At the r2SCAN level, SnS-structured monolayer PbGeSSe with Ge and S uppermost and Pb and Se lowermost (homogeneous switching at fixed cell) (remark: not checked against measurements) shows a polarization switching barrier of 402.53 meV per 4-atom cell.
According to r2SCAN, a Zn atom (with a share of the trapped electrons; neighbours O at 2.01, 2.01 and 2.23 Å; nearest metal Ga at 2.49 Å; 1.6 Å from the defect) at an O vacancy (charge 0; the missing O was bonded to 2 Ga and 1 Zn; nearest metals Zn at 1.6 Å, Ga at 1.7 Å, Ga at 2.4 Å, Ga at 3.1 Å and Ga at 3.2 Å) in amorphous oxide of Ga and Zn in the atomic ratio 2:1 (remark: a learned potential made the glass) has an increase in s-electron count within the atomic sphere relative to the same atom without the defect of 0.07.
According to B3LYP-D4/C-PCM, the second intermediate in the aqueous cleavage of the Si-N bond of Si(NH2)2(OH)-NHSiH3 (a cluster model of silicon nitride) by HF with acetic acid (3 further explicit waters, etchant at 1 mol/L, its parts already together, associative path; at this point: adduct) has an angle subtended at the central atom by the added group and the leaving group of 91 °.
At the r2SCAN molecular dynamics level, the recoil ejection of HfBr2 from the surface of monoclinic-phase HfO2 (-111), bare prior to replacing O with 2 Br (0.8 per square nanometre) (E_kick = 18.18 eV away from the surface along its normal, on HfBr2 as a whole incl. bridging ligands, single run, 5 Hf-O and 3 Br-Hf anchoring bonds, Hf 1.98 Å below the topmost atom, 1.31 nm² cell, 0 K, fragment tracked as kicked atoms with attached ligands, dissociated ones removed) shows a magnetic moment within the departing fragment's atomic spheres at 172.42 fs of 0.00 Bohr magnetons, a magnetic moment within the departing fragment's atomic spheres at 220.42 fs of 0.00 Bohr magnetons and a magnetic moment within the departing fragment's atomic spheres at 283.32 fs of 0.00 Bohr magnetons.
At the HSE06 on r2SCAN geometries level, an O atom (of a hydroxyl; neighbours Zn at 1.99 Å (which has 4 O), In at 2.35 Å (6 O), Zn at 2.42 Å (5 O); H at 0.968 Å; 0.97 Å from the defect) at interstitial H (charge -1; as a hydroxyl; nearest metals Zn at 2.4 Å, Zn at 2.7 Å, Zn at 2.7 Å, In at 2.8 Å and In at 2.9 Å) in amorphous oxide of In and Zn in the atomic ratio 1:3 (remark: such values missed their lab check; a learned potential made the glass; it may ionize in a larger cell; metals trap two of the electrons, and in HSE06 such forms are almost never as stable as charge +1; includes a lasting rearrangement of the glass) shows a nuclear quadrupole coupling constant C_Q of ¹⁷O of -7.14 MHz and a η (EFG) of 0.44.
According to rev-vdW-DF2, the band of the rock of CH3 bonded to Si (the highest in wavenumber of 3 such; 3 modes per cell) at the reacting site before the step O-SiMe3* + SiH2(NEt2)2 → O-SiH2(NEt2)* + SiMe3(NEt2) (earlier: SiMe3(NMe2) binds at O-H and loses NMe2 as HNMe2) on hydroxylated α-cristobalite SiO2(101) (single silanols, 4.9 OH/nm²) (1.6 nm² per periodic cell) (remark: not checked against measurements) has an integrated IR absorption intensity per cell, polarised along the surface normal of 35 km/mol.
According to r2SCAN molecular dynamics, one impact of a neutral 25 eV He atom on rearranged form of amorphous Si3N4 with NH2 and NH (incident along the normal, aimed at a point 0.1 Å from the highest Si atom, on a line that passes 0.60 Å from H 0.7 Å above the top and 0.66 Å from N at the top, slab at 0 K, depths below the host's highest atom, negative above it) (remark: one trajectory, not a mean; a learned potential made the glass) has a rise in potential energy 10.8 fs into the simulation of 6.12 eV, a rise in potential energy 13.3 fs into the simulation of 3.66 eV, a rise in potential energy 23.3 fs into the simulation of 3.22 eV, a rise in potential energy 32.9 fs into the simulation of 5.06 eV, a rise in potential energy 44.9 fs into the simulation of 6.41 eV and a rise in potential energy 54.5 fs into the simulation of 4.91 eV.
According to LAK on r2SCAN geometries, GaAs:P (F-43m, N_P = 3.4×10²⁰ cm⁻³, 1.56% of As sites) (neutral dopants in a periodic supercell, undoped r2SCAN lattice parameters, without SOC) (remark: not checked against measurements) has a ratio of doped to pristine conduction band velocity where EF would lie with one electron per dopant, corrected for the array's zone folding of 1, an unfolded conduction-band spectral weight at the Fermi level expected for one electron per dopant of 100 %, a projection of the conduction band onto P atoms at the Fermi energy for one electron per dopant atom of 0.9 % and a projection of the pristine host conduction band onto the atom the dopant replaces, at the Fermi energy assuming one electron per dopant of 0.6 %.
According to PBEsol, the band of the rock of CH3 bonded to N (the higher in wavenumber of 2 such; 4 modes per cell) at the reacting site after the step Hf(NMe2)4 → Hf(NMe2)3* + NMe2* on clean AlN(10-10) slab (0.9 nm² per periodic cell) (remark: not checked against measurements; the product may have lower forms; rough, from few k-points) has an in-plane IR intensity per cell (x + y) of 31 km/mol.
According to r2SCAN, an extra Rh atom in amorphous Ta3N5 (charge +2, Fermi level at mid-gap, mean over cells' lowest sites) (remark: not checked against measurements; a learned potential made the glass) has a solution energy referenced to bulk Rh of -0.24 eV and a solution energy with a gas-phase Rh atom as reference of -5.65 eV.
At the r2SCAN + Landauer transport level, the F-doped Σ9 (114)[1-10] symmetric tilt grain boundary in bcc W (interstitial segregant, 4.69 atoms/nm² of boundary) (remark: this method missed its lab check on pure metals' clean boundaries; the solute changed the boundary's structure; may not be converged) shows a change in specific resistance relative to the clean grain boundary of 0.44 fΩ m², an area-normalized resistance of 1.76 fΩ m², a 1 − T̄ (T̄ = mean electron transmission probability) of 60.5 % and an area-normalized Landauer conductance of 0.3433 ×10¹⁵ S/m².
At the ωB97M-V/SMD//B3LYP-D4 level, the GeH(GeH3)(OH)-H + H2O2 reaction (Ge–H oxidation, aqueous, Ge cluster model) (1 M etchant, +3 explicit H2O, multi-step oxidation) (remark: this method missed its lab check) shows a Gibbs energy change ΔG for forming the prereaction complex from the separated reactants at 25 °C of 22.5 kJ/mol, a relative Gibbs free energy of TS1 (Ge-O bond forming and 2 H transfers, 25 °C, separated reactants set to zero) of 96.6 kJ/mol, a relative Gibbs energy of the intermediate adduct (25 °C, separated reactants taken as zero) of 95.4 kJ/mol, a relative Gibbs energy of TS2 at 25 °C (forming H–O, breaking Ge–H and O–O, separated reactants = 0) of 154.9 kJ/mol and a ΔG of the product complex vs. separated reactants (25 °C) of -363.8 kJ/mol.
At the r2SCAN level, an O atom (bonded to 2 Ga and 1 Zn; 3.11 Å from the defect) at an O vacancy (charge +2; the missing O was bonded to 2 Ga and 1 Zn; nearest metals Ga at 3.0 Å, Zn at 3.0 Å, Ga at 3.0 Å, Ga at 3.0 Å and Ga at 3.7 Å) in amorphous Ga-Zn oxide (Ga:Zn = 1:1) (remark: not checked against measurements; a learned potential made the glass; includes a lasting rearrangement of the glass; without the cell's charged background, about 0.2 eV higher per unit of positive charge; with the core hole its sign may differ) shows an O 1s BE shift (initial state only) vs. mean O BE of the defect-free film of 0.07 eV and an initial-state chemical shift of the O 1s XPS binding energy from the same atom's defect-free value of -0.04 eV.
At the rev-vdW-DF2 level, an ordered monolayer of the phosphonic acid C6H7O3P (R-PO(OH)2 → RPO3* + H2, R = phenyl) on bare Ag(111) (4.63 molecules per nm², 2 per cell) (remark: this kind of calculation missed its lab check) shows a ML thickness (top atom of uncoated substrate to top atom of film, leaving out H) of 6.9 angstrom.
According to r2SCAN, N on O's site next to N on O's site in rhombohedral LaAlO3 [R-3c] (charge +2, C1 symmetry, atom: one of the defect's two N, with 1 N, 2 Al and 4 La as neighbours) has a highest single-atom vibrational wavenumber with all other atoms frozen of 1029 cm⁻¹, a middle principal Einstein frequency of the atom with the rest of the lattice held fixed of 444 cm⁻¹ and a ν̃_E (softest axis, all other atoms fixed) of 347 cm⁻¹.
According to r2SCAN-D4//rev-vdW-DF2, solid Fe(C10H14O2)(CO)3 (C10H14O2 has SMILES CC(=O)OC1=CCC(C)(C)C=C1) (molecular solid, P21/c, 4 f.u. per primitive cell) (remark: the same calculation in rev-vdW-DF2 missed its lab check on differences between like compounds) has a static sublimation energy without vibrational contributions of 98.2 kJ/mol, an estimated sublimation enthalpy ΔH_sub at 298 K (static ΔE_sub − 2RT) of 93.2 kJ/mol and a D4 term of the sublimation energy excluding zero-point and thermal effects of 59.2 kJ/mol.
At the r2SCAN+rVV10 level, a shorted capacitor of tetragonal (P4mm) PbZr0.5Ti0.5O3 (001) between Ni-ended NiAl(001) electrodes (17 cation planes thick, ending in PbO, ordered alloy, CsCl-type NiAl strained to fit the film, abrupt single-domain model, planes counted from the interface that the polarization points away from) (remark: not checked against measurements) shows a N(EF) in cation plane 7 of 1.5e-06 per eV per cation, a N(EF) in cation plane 8 of 1.8e-06 per eV per cation, a N(EF) in cation plane 9 of 3.3e-06 per eV per cation, a N(EF) in cation plane 10 of 1.9e-06 per eV per cation, a N(EF) in cation plane 11 of 3.8e-05 per eV per cation and a N(EF) in cation plane 12 of 5.2e-05 per eV per cation.
At the HSE06 level, Ag_i in rhombohedral Sb2Te3 [R-3m] shows a minimum Ag–Te interatomic distance in charge state +1 of 2.94 angstrom.
At the r2SCAN level, titanium on Al sites in the NiAl(110) / Si-terminated 3C-SiC(111) coincidence interface (1.16 nm² of interface per solute atom, surface cell ratio 10:14, relative rotation 10.9°, residual SiC strain 1.4% / -0.6%) (remark: not checked against measurements; an idealized interface, with no sites tried inside the SiC) shows a surface segregation energy of a substitutional solute from bulk NiAl onto the NiAl fracture surface (< 0 when bound) of -0.24 eV.
According to r2SCAN molecular dynamics, a lattice S atom given an initial recoil energy in WS2 (2H, 3-fold W-coordinated, 150 atoms at 0 K, r2SCAN+rVV10 cell, knock-on direction ~3° off [0001], 47° off a bond direction, 0.2 Å miss distance to the S atom 3.1 Å downstream, E_PKA = 35.7 eV, one trajectory) (remark: may be off, as a trajectory didn't conserve energy well) has a time at which the potential energy reaches its maximum of 153.7 fs, a distance of the primary knock-on atom (PKA) from its initial position when the potential energy is highest of 2.06 angstrom, a minimum S–S distance reached in the cell of 1.48 angstrom, a closest approach between any sulfur atom and any tungsten atom in the cell of 1.70 angstrom and a minimum W–W distance reached in the cell of 2.13 angstrom.
According to r2SCAN+rVV10//rev-vdW-DF2, the reaction O2* → 2 O* on Si-terminated ZrSi2(021) (axes c < a < b) (remark: not checked against measurements) has a surface reaction energy ΔE, each adsorbate in its own cell of -5.08 eV.
According to r2SCAN, an In atom (with a share of the trapped electrons; neighbours O at 2.21, 2.24, 2.36 and 2.37 Å; nearest metal In at 3.07 Å; 2.1 Å from the defect) at an O vacancy holding one H (charge -1; as H on metal; the missing O was bonded to 3 In and 1 Zn; nearest metals In at 2.1 Å, Zn at 2.3 Å, In at 2.4 Å, In at 2.4 Å and In at 3.1 Å) in amorphous 1:3:6 indium-gallium-zinc oxide (remark: a learned potential made the glass; it may ionize in a larger cell; metals trap two of the electrons, and in HSE06 such forms are almost never as stable as charge +1) has an increase in s-electron count within the atomic sphere relative to the same atom without the defect of 0.26.
According to RPBE//r2SCAN+rVV10, the reaction LaBr2* + Cl* → La vacancy + LaClBr2(g) at a top La atom (originally bonded to 8 Cl) on (10-10)-oriented LaCl3 surface (1.96 nm² slab cell) (remark: not checked against measurements) has an etch product desorption energy of 2.21 eV.
At the PBEsol level, the band of the C-C stretch of CH3 bonded to C (mixed with the O-C stretch of CH bonded to two C and O; the lower in wavenumber of 2 such; one mode per cell) at the reacting site before the step O-AlMe(OiPr)* + H2O → O-Al(OH)(OiPr)* + CH4 (earlier: AlMe2(OiPr) monomer binds at O-H and loses Me as CH4) on amorphous InGaZnO4 with 6.9 OH per nm² (1.2 nm² cell) (remark: such values missed their lab check in r2SCAN+rVV10; one small patch, and a learned potential made the glass) shows a harmonic frequency ω of 830 cm⁻¹.
At the transition-state theory on r2SCAN+rVV10 level, the reaction Si-H + HBr → Si-Br + H2 of one molecule with one Si-H bond in hydrogenated amorphous silicon carbon nitride (SiCN:H) with 21 at.% H (model composition Si46N32C26H28) (one bond (1.5 Å) selected as representative, nearest neighbors of the attacked Si: H 1.50 Å, C 1.82 Å, C 1.84 Å, C 1.88 Å, leaving H bonded to 1 Si) (remark: not checked against measurements; the glass is a bond-switching model; other bonds change too; this glass's gap and easiest reactions may be those of defects; no tunnelling or back reaction) shows an intrinsic rate constant at 400 °C with the molecule in place at the bond (log10 of the value in s⁻¹) of 10.4, a log₁₀ of the pseudo-first-order rate constant per bond in s⁻¹, in equilibrium with gas at 1 bar and 400 °C of -5.5, an intrinsic rate constant at 900 °C with the molecule in place at the bond (log10 of the value in s⁻¹) of 11.7 and a log₁₀ of the pseudo-first-order rate constant per bond in s⁻¹, in equilibrium with gas at 1 bar and 900 °C of -0.6.
According to r2SCAN+rVV10, an adsorbed Mn monomer on compressively strained Ta(110) (1.5%, biaxial) (remark: not checked against measurements) has a ΔE_hop, easy direction of 0.254 eV.
According to LAK on r2SCAN geometries, an O atom (bonded to 2 Ga and 1 Zn; 1.67 Å from the defect) at interstitial H (charge +1; as a hydroxyl; nearest metals Zn at 2.3 Å, Ga at 2.3 Å, Zn at 2.8 Å, Ga at 2.9 Å and Ga at 3.0 Å) in amorphous 1:3:2 indium-gallium-zinc oxide (remark: such values missed their lab check; a learned potential made the glass; includes a lasting rearrangement of the glass) has a nuclear quadrupole coupling constant C_Q of ¹⁷O of 3.75 MHz.
According to HSE06 on r2SCAN geometries, an O atom (bonded to 2 In and 2 Ga at 1.91 to 2.38 Å) in amorphous 2:1:2 indium-gallium-zinc oxide (pristine structure from quench run 7) (remark: such values missed their lab check; a learned potential made the glass) has a nuclear quadrupole coupling constant C_Q of ¹⁷O of 3.27 MHz.
According to RPBE ΔSCF on r2SCAN+rVV10 geometries, an S atom (in CH3O3S, which has no bond to the surface; bonded to 3 O and C) of reacted MeSO3H (split into CH3O3S (with no bond to the surface) and H (on N)) on TiN(111), with a full layer of NH in the places of the next N (coverage 1.08 per nm²) (remark: its lab check passed, but had no case like this; an idealized termination; other products may be lower; the hole is probably overscreened in this small cell) has a BE(S 2p3/2) relative to the Fermi edge with single-line experimental calibration of 167.72 eV.
According to r2SCAN, an O atom (bonded to 2 In and 2 Zn at 2.06 to 2.20 Å) in amorphous 5:1:6 indium-gallium-zinc oxide (pristine structure from quench run 5) (remark: such values missed their lab check; a learned potential made the glass) has a nuclear quadrupole coupling constant C_Q of ¹⁷O of 4.95 MHz and a η (EFG) of 0.37.
At the RPBE//r2SCAN+rVV10 level, the reaction NH3 → NH2* + H* (dissociative adsorption) on bare Ti(0001) (1.19 nm² cell) (remark: not checked against measurements; its electronic state is in doubt; r2SCAN+rVV10's magnetism here may be an artefact) shows an adsorption energy before reaction (negative if bound) of -0.65 eV, an energy change on going from the separated reactants to the product of -1.77 eV and a best-site reaction energy, separated reactants to product (best of the sites found) of -2.14 eV.
At the RPBE-D3(0) on r2SCAN+rVV10 geometries level, one F atom on free-standing graphene with a four-atom hole (one C and its three neighbours) whose 6 rim atoms each carry one H (position: landing site) shows a total spin moment Ms of 1 Bohr magnetons.